DFT results

amorphous SiO2 with 4.1 OH per nm², reaction O-H* + HfCp2Me2 → O-Hf(C5H5)2Me* + CH4 (HfCp2Me2 = bis(cyclopentadienyl)dimethylhafnium) at a full inhibitor layer of bis(dimethylamino)dimethylsilane (bound by SiMe2(NMe2)2 + H* → SiC4H12N* + C2H7N; 2.1 per nm²), 1.45 nm² cell | optB88-vdW//r²SCAN+rVV10 (remark: not checked against measurements; one patch of a glass that a learned potential made; the slab has a lower form) | ΔE‡ relative to the separated reactants 0.48 eV | E<sub>a</sub> from the adsorbed state 1.62 eV | ΔE‡ shift of the TS level by the inhibitor (inhibited − uninhibited, best site on each) 1.53 eV | final-state energy with products adsorbed, relative to reactants at infinite separation -1.23 eV | reaction energy including product desorption, relative to the separated reactants -1.79 eV